Computed values

r2SCAN run on As-site O near the Al2O3/In0.5Ga0.5As(001) interface with arsenic-terminated In0.5Ga0.5As, 9.4 Å into the In0.5Ga0.5As from interface 2, the lower As-terminated (001) face of In0.5Ga0.5As against Al2O3, at a site bonded to 2 Ga + 2 In (remark: one site in one model; shallow levels aren't counted) finished: stable charge from the valence band maximum to the conduction band minimum of In0.5Ga0.5As = 1 e
r2SCAN run on In-Ga-Zn oxide (amorphous, 4:1:1 metal atomic ratio), O atom (bonded to 3 In and 1 Ga; 3.84 Å from the defect) at an O vacancy holding one H (charge -1; as H on metal; the missing O was bonded to 4 In; nearest metals In at 1.6 Å, In at 2.0 Å, In at 2.3 Å, In at 2.7 Å and In at 3.8 Å) (remark: not checked against measurements; a learned potential made the glass; it may ionize in a larger cell; metals trap two of the electrons, and in HSE06 such forms are almost never as stable as charge +1; without the cell's charged background, about 0.2 eV higher per unit of positive charge; with the core hole its sign may differ) finished: initial-state chemical shift of the O 1s binding energy from its mean in the defect-free film = 0.15 eV, initial-state O 1s core-level shift (CLS) from the same atom's binding energy in the pristine structure = -0.24 eV